Formula	Symmetry	Theory	Heat of formation [eV per atom]
KLi₂SbSe₄	I4̄2m, tetragonal	DFT (r2SCAN)	-1.0